Calculated properties

formula, symmetry, case, functional, frequency of the lowest Γ-point optical mode (negative values denote imaginary frequencies) [cm^-1]
W5Mo2 intermetallic, "Fmmm, No. 69", -, SevenNet-0 (machine-learned potential), 28.26
zirconium niobium nitride (ZrNbN2), "I41/amd, No. 141", -, PET-OMAD-S (machine-learned potential), -145.4
tungsten sulfide (WS2), -, two-dimensional structure, optB86b-vdW, 291.1
Au2FI, "Amm2, No. 38", -, PBE+D3(BJ), 64.01
Ti2CaGeO6, "Fm-3m, No. 225", -, DFT-PBEsol, -231.0
TaIrCo2 intermetallic, "P4/mmm, No. 123", -, revPBE, 120.0
Ag2InSn, P3m1, -, SevenNet-0 (machine-learned potential), 17.72
SnCdSeTe, "R3m, No. 160", -, PET-OMat-S (machine-learned potential), 55.72